Computed values

PET-MAD-S 1.6 (machine-learned potential) predicts that ZrMoCS in P-6m2 (+1% biaxial strain in the (0001) plane, other dimensions held) has an energy difference ΔE with respect to the unstrained lattice of 3.249 meV atom⁻¹ and an average in-plane normal stress (+ tensile, − compressive) of 3.619 GPa.

PET-OMat-S (machine-learned potential) gives cubic Rb2AgInBr6 in #225 ((001) in-plane biaxial strain of -1.2%) an energy difference ΔE with respect to the unstrained lattice of 1.241 meV atom⁻¹ and an average in-plane normal stress (+ tensile, − compressive) of -0.500 GPa.

SevenNet-0 (machine-learned potential) predicts that tetragonal Co2ZrSi2 in #139 (uniaxial strain ∥ [110]: -2.25%, transverse dimensions constant) has an energy difference ΔE with respect to the unstrained lattice of 5.733 meV atom⁻¹ and an axial stress under uniaxial loading (tensile positive) of -6.296 GPa.

PBEsol predicts that trigonal CaMg2Bi2 in #164 ([11-20] axis strained uniaxially by -1.5%) has an energy difference ΔE with respect to the unstrained lattice of 1.341 meV atom⁻¹ and an axial stress under uniaxial loading (tensile positive) of -0.912 GPa.

MACE-MPA-0 (machine-learned potential) gives orthorhombic Ba2ZrTiO6 in #25 ((001) in-plane biaxial strain of -0.75%) an energy difference ΔE with respect to the unstrained lattice of 1.523 meV atom⁻¹ and an average in-plane normal stress (+ tensile, − compressive) of -2.265 GPa.

PBEsol predicts that LiF (uniaxial strain ∥ [001]: +1%, transverse dimensions constant) has an energy difference ΔE with respect to the unstrained lattice of 0.283 meV atom⁻¹ and an axial stress under uniaxial loading (tensile positive) of 1.184 GPa.

PBE gives trigonal ScLuAl2O6 in #164 (shear strain of +1.5% between the [0001] and [1-100] directions) an energy difference ΔE with respect to the unstrained lattice of 1.037 meV atom⁻¹ and a τ of 2.029 GPa.

Stillinger-Weber (force field) predicts that Hg2SSe in Cm (+2.4% biaxial strain in the (010) plane) has an energy difference ΔE with respect to the unstrained lattice of 8.423 meV atom⁻¹ and an average in-plane normal stress (+ tensile, − compressive) of 2.094 GPa.

Tersoff (force field) predicts that hexagonal ordered Si0.5Ge0.5 in #186 ((0001) in-plane biaxial strain of -1.5%) has an energy difference ΔE with respect to the unstrained lattice of 6.275 meV atom⁻¹ and an average in-plane normal stress (+ tensile, − compressive) of -3.174 GPa.

MACE-MPA-0 (machine-learned potential) gives rhombohedral Ba3Ag2 in #148 (uniaxial strain ∥ [11-20]: +2%, transverse dimensions constant) an energy difference ΔE with respect to the unstrained lattice of 1.031 meV atom⁻¹ and an axial stress under uniaxial loading (tensile positive) of 0.388 GPa.

PET-OMat-S (machine-learned potential) predicts that monoclinic Al6As2PSb3 in #8 (shear strain of +1.5% between the [100] and [010] directions) has an energy difference ΔE with respect to the unstrained lattice of 0.606 meV atom⁻¹ and a τ of 0.508 GPa.

PBE gives monoclinic In2GeSiO7 in #8 ((010) in-plane biaxial strain of +1.2%) an energy difference ΔE with respect to the unstrained lattice of 1.948 meV atom⁻¹ and an average in-plane normal stress (+ tensile, − compressive) of 2.223 GPa.